SiC, Cu migration by the interstitial mechanism, 3C, charge +1; HSE06 (remark: this method missed its lab check); E<sub>mig</sub> for diffusion in three dimensions: 1.69 eV